Simulation summary

compound  symmetry  system  method  remark  result
FeCo2Ni4  Cm, no. 8  -  PET-OMat-S (machine-learned potential)  -  cell volume per atom 11 Å^3/atom
Pb4Cd2Se3Te3  Cm, no. 8  In_Pb (site 2 of 4), sublattice concentration 1/12  HSE06  doubtful: it includes the strain energy of another functional's geometry  ΔE_sub 0.5 eV
V2Mo2Al3  R-3m, no. 166  -  PET-OMAD-S (machine-learned potential)  -  elastic stiffness constant C44 46.65 GPa; Hill-averaged Poisson ratio 0.362; longitudinal wave speed cL in a polycrystal 6.206 km s⁻¹; vt (polycrystal) 2.886 km s⁻¹; θD from elastic constants 399.0 K
PbMn2Br6  C2/m  -  HSE06+D3(BJ)  -  net magnetization 1.1 μ_B/atom
Y6ZrO12  R-3, no. 148  v_Y^0, 38-atom supercell, referenced to the pure elements  MACE-MPA-0 (machine-learned potential)  -  energy of formation 10.7 eV
Mg3Y3PdGa2  P31m, no. 157  Ga_Mg^0, 27-atom supercell, referenced to the pure elements  LAK  doubtful: it includes the strain energy of another functional's geometry  energy of formation -0.8 eV
Y4Au3Al  Pmm2, no. 25  -  HISS  -  average DOS within approximately ±0.4 eV of the Fermi level 0.596 states/eV per atom
KReF6  Fm-3m, no. 225  -  r²SCAN  -  net magnetization 0.2 μ_B/atom
PtPdNi3  C2/m, no. 12  Pd_Ni^0 (next to 10 Ni and 2 Pt), calculated in a cell of 30 atoms  AM05  -  average DOS within approximately ±0.4 eV of the Fermi level 1.515 states/eV per atom; spin polarisation near the Fermi level -53.37 %; net spin magnetisation per cell 16.43 Bohr magnetons; largest single-site spin moment (m_max) 0.795 Bohr magnetons
Co8P8Te5Se3  P1, no. 1  -  r²SCAN  -  bulk modulus 125 GPa
PdSiS3  C2/m, no. 12  -  LDA  -  me* 0.49 m₀
LuAlB2O6  R-3  Cl substituting for O, 1 in 24  TASK  -  net spin magnetisation per cell 1 Bohr magnetons; largest single-site spin moment (m_max) 0.374 Bohr magnetons